{"compound": "C3H3InO6", "space_group": "P63", "system": "Cl on O's site, site 6c at 0.02 0.58 0.76", "method": "hybrid DFT (HSE06)", "remark": "further charges may be stable", "transition level above valence band (+1/-1) [eV]": 3.89, "transition level below conduction band (+1/-1) [eV]": 2.91}
{"compound": "o-HfO2", "space_group": "Pca21", "system": "defect pair of a fluorine atom occupying an oxygen lattice site and a silicon atom occupying a hafnium lattice site (F_{O}–Si_{Hf})", "method": "hybrid DFT (HSE06)", "remark": "some electrons of F_O–Si_Hf(-2) may be the host's own; some electrons of F_O–Si_Hf(-3) may be the host's own", "transition level above valence band (-2/-3) [eV]": 5.60, "transition level below conduction band (-2/-3) [eV]": 0.49}